PtAu (space group Pm-3m)
functional: PET-OMAD-S (machine-learned potential)
total energy with respect to the Pm structure: 77.29 meV/atom

2H-SiC (space group P6_3mc)
functional: PET-MAD-S 1.6 (machine-learned potential)
total energy with respect to the Pm structure: -991.6 meV/atom

ordered In0.75Ga0.25N (space group P3m1)
functional: DFT (PBEsol)
total energy with respect to the Pm structure: 19.44 meV/atom

TaNbCN (space group Amm2), started as Amm2
functional: PET-OMAD-S (machine-learned potential)
total energy with respect to the Pm structure: 0.00 meV/atom